First-principles data

When lead on the indium site in InTe in P63/mmc (doped at 1 in 16, biaxially strained by -1.2% in the (0001) plane) is calculated with vdW-DF-cx (remark: doubtful: it includes the strain energy of another functional's geometry), the substitution energy is 0.90 eV.
We ran SevenNet-l3i5 (machine-learned potential) on fluorine on the oxygen site (next to 2 Nb and 1 Ru) in RuNbO4 in Cmmm (1/16 substitution) and found that its substitution energy is -0.27 eV.
When vanadium on the tantalum site in TiTaC2 in R-3m (1/8 substitution) is calculated with DFT (PBE) (remark: doubtful: it includes the strain energy of another functional's geometry), the substitution energy is 0.55 eV.
When gold on the copper site in Zr5CuPb3 in P63/mcm (1/4 substitution) is calculated with DFT (PBE), the substitution energy is -0.52 eV.
We ran PET-MAD-S 1.6+D3(BJ) (machine-learned potential) on phosphorus on the sulfur site in W2SSe3 in P3m1 (1/4 substitution) and found that its substitution energy is 1.45 eV.
When tin on the aluminum site in GaAlAsSb in P3m1 (1/9 substitution) is calculated with DFT (LDA) (remark: doubtful: it includes the strain energy of another functional's geometry), the substitution energy is 0.99 eV.
We ran MACE-MPA-0 (machine-learned potential) on Al substituting for Si in Pd2Ni2SiGe3 in Pm (1 in 4) and found that its substitution energy is -0.37 eV.
When carbon on the nitrogen site in MoW2N3 in R32 (1/12 substitution) is calculated with PET-MAD-S 1.6 (machine-learned potential), the substitution energy is 0.01 eV.
We ran WC on boron on the silicon site in 3C-SiC in F-43m (1/16 substitution) (remark: doubtful: it includes the strain energy of another functional's geometry) and found that its substitution energy is 2.34 eV.
We ran DFT (r2SCAN) on tin on the gallium site in In2GaSb3 in Cm (1/5 substitution) (remark: doubtful) and found that its substitution energy is 0.64 eV.
We ran DFT (PBEsol) on In substituting for Tl in Mo3TlSe3 in P63/m (1 in 4) and found that its substitution energy is 0.32 eV.
When aluminum on the silicon site in willemite-II Si3N4 (1/24 substitution) is calculated with PBE+D3(BJ) (remark: doubtful: it includes the strain energy of another functional's geometry), the substitution energy is 1.19 eV.
We ran rev-vdW-DF2 on iodine on the sulfur site in Ge2SSe in Pmn21 (1/8 substitution) (remark: doubtful: it includes the strain energy of another functional's geometry) and found that its substitution energy is 0.94 eV.
When hafnium on the scandium site (site 2 of 2) in ScAl3N4 in Cm (1/4 substitution) is calculated with MACE-MPA-0 (machine-learned potential), the substitution energy is 0.24 eV.
We ran PBEsol+D3 on Se substituting for As (site 2 of 3) in Ga4AlP2As3 in Cm (1 in 9) (remark: doubtful: it includes the strain energy of another functional's geometry) and found that its substitution energy is 0.33 eV.
When nitrogen on the carbon site in TaSiC2 in P-4m2 (1/16 substitution) is calculated with DFT (PBE), the substitution energy is -1.46 eV.
When Zn substituting for Al (site 2 of 3) in Ru8CuAl7 in I4/mmm (1 in 14) is calculated with PET-OMat-S (machine-learned potential), the substitution energy is 1.62 eV.
We ran DFT (r2SCAN) on Ga substituting for Zn (site 2 of 2) in MgZn4O5 in I4/mmm (1 in 20) (remark: doubtful) and found that its substitution energy is 0.78 eV.
We ran SevenNet-l3i5 (machine-learned potential) on Se substituting for Br in LiH2OBr in Cmcm (1 in 8) and found that its substitution energy is 2.29 eV.
We ran DFT (PBEsol) on niobium on the titanium site in TiWAl6 in P4/mmm (1/4 substitution) (remark: doubtful: it includes the strain energy of another functional's geometry) and found that its substitution energy is -0.02 eV.
When gallium on the silicon site (site 1 of 4) in HfSiC2 in Cm (1/12 substitution) is calculated with DFT (PBE) (remark: doubtful: it includes the strain energy of another functional's geometry), the substitution energy is 1.43 eV.
When antimony on the arsenic site in famatinite-type Cu3AsSe4 (1/4 substitution) is calculated with MACE-MPA-0 (machine-learned potential), the substitution energy is -0.25 eV.
We ran DFT (PBEsol) on bromine on the selenium site in 2H-WSSe (1/8 substitution) (remark: doubtful: it includes the strain energy of another functional's geometry) and found that its substitution energy is 1.32 eV.
We ran PET-MAD-S 1.6 (machine-learned potential) on tin on the indium site in CuInSSe in R3m (1/7 substitution) and found that its substitution energy is 1.50 eV.
We ran DFT (PBE) on carbon on the nitrogen site (5-fold site) in Mg3VN3 in Cmcm (1/12 substitution) (remark: doubtful: it includes the strain energy of another functional's geometry) and found that its substitution energy is 3.09 eV.
We ran DFT (LDA) on cesium on the potassium site in KCl in Pm-3m (1/16 substitution) and found that its substitution energy is 0.08 eV.
When aluminum on the germanium site (next to 1 Ge and 3 Sn) in Ge3Sn in P3m1 (1/27 substitution) is calculated with PET-OMAD-S (machine-learned potential), the substitution energy is 0.48 eV.
We ran DFT (PBE) on sulfur on the nitrogen site in w-BN in P63mc (1/18 substitution) and found that its substitution energy is 8.25 eV.
When magnesium on the lithium site in Li6CoCl8 in I4/mmm (1/12 substitution) is calculated with PET-OMat-S (machine-learned potential), the substitution energy is -0.07 eV.
When antimony on the lead site (next to 5 S and 1 Te) in Pb7S5Te2 in P-1 (1/14 substitution) is calculated with WC (remark: doubtful: it includes the strain energy of another functional's geometry), the substitution energy is 1.28 eV.
We ran DFT (PBE) on scandium on the hafnium site in SrHfSb4 in Aem2 (1/4 substitution) (remark: doubtful) and found that its substitution energy is -0.84 eV.
We ran DFT (r2SCAN) on zinc on the boron site (site 1 of 4) in GaB2As3 in P3m1 (1/16 substitution) and found that its substitution energy is -0.27 eV.